{"formula": "C6H3N3O9", "sg": "P2_1", "xc": "r²SCAN+rVV10 shifted to the HSE06 gap", "refractive index n (λ → ∞)": 1.92, "optical permittivity ε_opt": 3.68, "n(589 nm)": 2.03, "long-wavelength refractive-index anisotropy": 0.465, "birefringence at 589 nm": 0.563, "constringence": 9.6}
{"formula": "BaMg2MnSe4", "sg": "Cmcm", "xc": "r²SCAN+rVV10", "electron effective mass [m0]": 0.93}
{"formula": "CuTi(PO4)2", "sg": "P2_1/m", "xc": "r2SCAN", "d(log moment)/d(log volume)": 0.04, "bulk modulus B [GPa]": 38.7}
{"formula": "Ca6Si6O17(OH)2", "sg": "P-1", "xc": "r2SCAN", "mean Bader basin volume V_Bader of Ca [Å^3]": 12.3, "mean Bader basin volume V_Bader of H [Å^3]": 2.7, "mean Bader basin volume V_Bader of Si [Å^3]": 2.8, "mean Bader basin volume V_Bader of O [Å^3]": 17.8}
{"formula": "Y3CBi", "sg": "Cmmm", "xc": "r2SCAN", "N(EF) including spin-orbit coupling [per eV per atom]": 0.49}
{"formula": "CsSrMnI6", "sg": "P1", "xc": "r²SCAN+U+rVV10", "electron effective mass along [100] [m0]": 8.6}
{"formula": "YRhAu2", "sg": "P4/mmm", "xc": "r2SCAN", "imaginary part of the dielectric constant due to interband transitions at 0.5 eV": 9.2, "imaginary part of the dielectric constant due to interband transitions at 0.75 eV": 12, "imaginary part of the dielectric constant due to interband transitions at 1 eV": 23, "imaginary part of the dielectric constant due to interband transitions at 1.25 eV": 34, "imaginary part of the dielectric constant due to interband transitions at 1.5 eV": 43, "imaginary part of the dielectric constant due to interband transitions at 2 eV": 28}
{"formula": "Ba2ScPuS6", "sg": "P2_1/c", "xc": "r²SCAN+rVV10", "electron effective mass [m0]": 9.00}
{"formula": "PO2", "sg": "P21/m", "xc": "r²SCAN+rVV10 shifted to the HSE06 gap", "refractive index n (λ → ∞)": 1.78, "optical permittivity ε_opt": 3.15, "n(589 nm)": 1.80, "long-wavelength refractive-index anisotropy": 0.205, "birefringence at 589 nm": 0.223, "constringence": 45}
{"formula": "Ni4GeSi", "sg": "Pnma", "xc": "r2SCAN", "ratio of absorption cross-section to particle volume for a small sphere suspended in water at wavelengths of 400 to 700 nm [μm²/μm³]": 16, "ratio of absorption cross-section to particle volume for a small sphere suspended in water at wavelengths of 700 to 1350 nm [μm²/μm³]": 4.0}
{"formula": "TiMnCoGa", "sg": "Pmmm", "xc": "r2SCAN", "modulus of the manganese nuclear quadrupole coupling e²Qq/h [MHz]": 20.3, "frequency of the uppermost Mn NQR line [MHz]": 5.76, "Vzz(Co) [×10²¹ V/m²]": 3.44, "cobalt electric field gradient (EFG) asymmetry parameter": 0.50, "modulus of the cobalt nuclear quadrupole coupling e²Qq/h [MHz]": 35.0, "frequency of the uppermost Co NQR line [MHz]": 7.30}
{"formula": "Rb3AgS2", "sg": "R-3c", "xc": "r²SCAN+rVV10", "bulk elastic modulus [GPa]": 21}
{"formula": "C3H14N2O11S2U", "sg": "P-1", "xc": "r²SCAN + spin-orbit coupling", "energy separation of the spin-split valence bands [meV]": 0.00, "α (VB spin splitting) [eV Å]": 0.00, "conduction-band spin splitting [meV]": 0.00, "spin-splitting parameter α of the conduction band [eV Å]": 0.00}
{"formula": "Ag3AuIn8", "sg": "Pm-3m", "xc": "r2SCAN", "remark": "metallic, and in good metals electrons carry most of the heat", "Pugh's ratio B/G": 2.98, "speed of longitudinal sound waves [km s⁻¹]": 3.17, "transverse speed of sound [km s⁻¹]": 1.53, "mean sound speed [km s⁻¹]": 1.72, "T_Debye [K]": 177, "minimum phonon thermal conductivity [W m-1 K-1]": 0.42}
{"formula": "Zr2Ti5Co2Pd", "sg": "P4/mbm", "xc": "r2SCAN", "Vzz(Zr) [×10²¹ V/m²]": -5.93, "zirconium electric field gradient (EFG) asymmetry parameter": 0.51, "modulus of the zirconium nuclear quadrupole coupling e²Qq/h [MHz]": 25.2, "frequency of the uppermost Zr NQR line [MHz]": 7.24, "Vzz(Co) [×10²¹ V/m²]": 8.30, "cobalt electric field gradient (EFG) asymmetry parameter": 0.24}
{"formula": "YRhO3", "sg": "C2/c", "xc": "r2SCAN", "electron effective mass [m0]": 2.50}